Simulation summary

crystal, system, method, remark, initial-state Zr 3d binding-energy shift (relative to the mean line 3 to 5.5 Å from the metal in the amorphous ZrO2) [eV]
amorphous ZrO2 between TiN(001) electrodes, model's only Zr atom bonded to seven O and one N in the amorphous ZrO2 in a stack, PBEsol on r²SCAN geometries, "atoms' shifts narrowly missed their lab check; one small model of the interface; the stack has a lower, rebuilt form; the shift's zero is unsure by a few tenths of an eV", 0.49